Calculated properties

Calculations on a short-circuited metal-insulator-metal stack (metal: W(110), insulator: wurtzite Al0.67Sc0.33N(0001)) (8 cation planes thick, ordered alloy with zigzag chains of the rarer cation, bcc W strained to fit the film, abrupt single-domain model, with 1 N added for each outermost cation at its top interface, polarized away from the top interface) with r2SCAN+rVV10 (remark: not checked against measurements) yield an average out-of-plane polar cation–anion displacement in the bulk of 0.50 Å.
With r2SCAN+rVV10, we obtain for a zero-bias junction of FE Hf0.5Zr0.5O2(001) (Pca2_1) with Ti-terminated TiN(111) on both sides (8 cation planes thick, ordered alloy, rock-salt TiN strained to fit the film, single domain, polarization counted from cubic fluorite, with Ge in place of all the outermost cations at its top interface, polarized away from the top interface) (remark: not checked against measurements; the film became distorted at an interface) an average out-of-plane polar cation–anion displacement in the bulk of 0.29 Å.
Calculations on a capacitor at V = 0 (film: wurtzite Ga0.67Sc0.33N (0001), both electrodes: ZrN (111) with Zr termination) (single-domain film of 8 cation layers, zigzag-chain ordering of the minority cation, NaCl-type ZrN coherently strained to the film) with r2SCAN+rVV10 (remark: not checked against measurements) yield an average out-of-plane polar cation–anion displacement in the bulk of 0.58 Å.
Calculations on WZ ZnO(0001) between (0001)-oriented zirconium plates with no voltage across them (8-cation-plane film, A3 (hcp) Zr strained to the film's in-plane lattice, single domain) with r2SCAN+rVV10 (remark: not checked against measurements) yield an average out-of-plane polar cation–anion displacement in the bulk of 0.63 Å.
Calculations on a capacitor at V = 0 (film: wurtzite GaN (0001), both electrodes: VN (111) with V termination) (single-domain film of 8 cation layers, rocksalt VN strained to the film lattice) with r2SCAN+rVV10 (remark: not checked against measurements) yield an average out-of-plane polar cation–anion displacement in the bulk of 0.64 Å.